Computed values

Compound  Symmetry  Method  400–700 nm absorption cross section per volume of a sphere in water in the small-particle limit [μm²/μm³]  700–1350 nm absorption cross section per volume of a sphere in water in the small-particle limit [μm²/μm³]
Nb2VB6  P6/mmm, hexagonal  r2SCAN  20  3.6
Ba2TmReO6  Fm-3m, cubic  r2SCAN  0.14  0.94
SrAg5In7  Imm2, orthorhombic  r2SCAN  11  2.5
UN  R-3m  r2SCAN  20  7.7
Zr3NiIr2Zn3  P-62m, hexagonal  r2SCAN  13  5.5
BaAg5Al2  Immm, orthorhombic  r2SCAN  33  3.1
WMo2  C2/m, monoclinic  r2SCAN  9.1  4.9
La2Pd3Zn6  P-62m, hexagonal  r2SCAN  20  4.0
Y3Rh2Pd  P4/mmm, tetragonal  r2SCAN  26  6.3
SrCaSi3  Cmcm  r2SCAN  14  12
SnIr2Te6  C2/m  r2SCAN+rVV10  11  4.3
La4GeS3  R-3m, rhombohedral  r2SCAN+rVV10  20  17
V2W6Al  C2/m, monoclinic  r2SCAN  9.7  3.4
V5GaB2  I4/mcm, tetragonal  r2SCAN  11  4.3
Cr6AlGe  Pm-3, cubic  r2SCAN  9.6  3.7
Sc2MgPd4Ga  P4/mmm, tetragonal  r2SCAN  27  5.2
CoRh3Ga2  P4/mmm, tetragonal  r2SCAN  12  5.7
Cu2Ga  P-62m  r2SCAN  15  4.2
Mg3Rh5Si2  P4/mbm, tetragonal  r2SCAN  22  5.9
Pd6AuBi3  C2/m, monoclinic  r2SCAN  16  4.7
V6IrSn  Pm-3, cubic  r2SCAN  10  2.9
ordered ScMg0.5Zn0.5  P4/mmm, tetragonal  r2SCAN  25  5.6
RhSi  P21/c  r2SCAN  10  2.8
Ta3Nb3Rh2  R32  r2SCAN  9.2  2.8